Computed values

According to PET-OMAD-S (machine-learned potential), orthorhombic ScTa3Re2 (#44) has a shear modulus (Hill average) of 68.78 GPa, a Young's modulus (Hill average) of 185.4 GPa and a highest zone-centre vibration of the computed cell of 272.9 cm⁻¹.

At the PET-OMAD-S (machine-learned potential) level, rhombohedral In8PN3As4 (#160) shows a shear modulus (Hill average) of 24.41 GPa, a Young's modulus (Hill average) of 65.55 GPa, an elastic constant C11 of 103.3 GPa, an elastic constant C12 of 48.64 GPa, an elastic constant C13 of 48.20 GPa and an elastic constant C33 of 130.8 GPa.

According to GGA-PBEsol, rhombohedral PbSnSTe (#160) has a shear modulus (Hill average) of 29.88 GPa, a Young's modulus (Hill average) of 75.41 GPa, an elastic constant C11 of 90.49 GPa, an elastic constant C12 of 29.01 GPa, an elastic constant C13 of 40.59 GPa and an elastic constant C33 of 73.55 GPa.

According to MACE-MPA-0 (machine-learned potential), SnSi3O8 (P2) has a shear modulus (Hill average) of 149.3 GPa, a Young's modulus (Hill average) of 377.9 GPa, a highest zone-centre vibration of the computed cell of 850.2 cm⁻¹, an energy of mixing from SnO2 and SiO2 in the Pbcn structure of 81.03 meV/atom, a Poisson's ratio (Hill average) of 0.265 and a longitudinal speed of sound in a polycrystal of 9.545 km/s.

According to PET-OMAD-S (machine-learned potential), Cd4Te3Se (P-43m) has a shear modulus (Hill average) of 13.16 GPa, a Young's modulus (Hill average) of 35.84 GPa, an energy of mixing from CdTe and CdSe in the F-43m structure of 10.43 meV/atom, a Poisson's ratio (Hill average) of 0.361, a longitudinal speed of sound in a polycrystal of 3.235 km/s and a transverse speed of sound in a polycrystal of 1.508 km/s.

According to PET-MAD-S 1.6 (machine-learned potential), cubic NbW3 (#225) has a shear modulus (Hill average) of 101.1 GPa, a Young's modulus (Hill average) of 260.0 GPa, a highest zone-centre vibration of the computed cell of 213.5 cm⁻¹, an energy of mixing from Nb and W in the Im-3m structure of -39.66 meV/atom, a Poisson's ratio (Hill average) of 0.286 and a longitudinal speed of sound in a polycrystal of 4.551 km/s.

At the SevenNet-l3i5+D3(BJ) (machine-learned potential) level, rhombohedral ZnZrO3 (zinc zirconate) (#161) shows a shear modulus (Hill average) of 59.52 GPa, a Young's modulus (Hill average) of 158.7 GPa, an elastic constant C11 of 261.4 GPa, an elastic constant C12 of 136.6 GPa, an elastic constant C13 of 112.2 GPa and an elastic constant C33 of 200.6 GPa.

At the MACE-MPA-0 (machine-learned potential) level, monoclinic Sn5Si4C3 (#8) shows a shear modulus (Hill average) of 24.49 GPa, a Young's modulus (Hill average) of 65.95 GPa and a highest zone-centre vibration of the computed cell of 603.7 cm⁻¹.

At the GGA-PBEsol level, Ca4TeSe3 (Pm-3m) shows a shear modulus (Hill average) of 31.44 GPa, a Young's modulus (Hill average) of 77.45 GPa, an energy of mixing from CaTe and CaSe in the Fm-3m structure of 36.39 meV/atom, a Poisson's ratio (Hill average) of 0.232, a longitudinal speed of sound in a polycrystal of 4.719 km/s and a transverse speed of sound in a polycrystal of 2.788 km/s.

At the GGA-PBE level, cubic Ga4Sb3P (#215) shows a shear modulus (Hill average) of 31.87 GPa, a Young's modulus (Hill average) of 78.88 GPa, an energy of mixing from GaSb and GaP in the F-43m structure of 50.22 meV/atom, a Poisson's ratio (Hill average) of 0.237, a Vickers hardness (empirical estimate) of 4.813 GPa and a longitudinal speed of sound in a polycrystal of 4.263 km/s.

At the PET-OMat-S (machine-learned potential) level, orthorhombic In4GaP2As3 (#44) shows a shear modulus (Hill average) of 30.13 GPa, a Young's modulus (Hill average) of 76.18 GPa, a highest zone-centre vibration of the computed cell of 320.3 cm⁻¹, an energy of mixing from Ga5P2As3 and In5P2As3 in the Imm2 structure of 6.169 meV/atom, a Poisson's ratio (Hill average) of 0.264 and a Vickers hardness (empirical estimate) of 4.549 GPa.

According to MACE-MPA-0 (machine-learned potential), YScN2 (C2/m) has a shear modulus (Hill average) of 141.0 GPa and a Young's modulus (Hill average) of 336.6 GPa.

According to GGA-PBE, monoclinic K5Cl3Br2 (#12) has a shear modulus (Hill average) of 8.47 GPa and a Young's modulus (Hill average) of 21.40 GPa.

At the GGA-PBEsol level, Rb4ClF3 (Pm-3m) shows a shear modulus (Hill average) of 11.70 GPa, a Young's modulus (Hill average) of 29.93 GPa, a highest zone-centre vibration of the computed cell of 217.8 cm⁻¹, an energy of mixing from RbF and RbCl in the Fm-3m structure of 90.17 meV/atom, a Poisson's ratio (Hill average) of 0.279 and a longitudinal speed of sound in a polycrystal of 3.341 km/s.

At the PET-OMat-S (machine-learned potential) level, hexagonal Th5Bi3 (#193) (remark: doubtful: the cell is unstable against strain in DFT) shows a shear modulus (Hill average) of 26.81 GPa, a Young's modulus (Hill average) of 71.55 GPa, an elastic constant C11 of 116.7 GPa, an elastic constant C12 of 69.91 GPa, an elastic constant C13 of 31.82 GPa and an elastic constant C33 of 147.2 GPa.

According to PET-OMAD-S (machine-learned potential), NbW2CN2 (Cm) has a shear modulus (Hill average) of 204.5 GPa, a Young's modulus (Hill average) of 513.4 GPa and a Poisson's ratio (Hill average) of 0.255.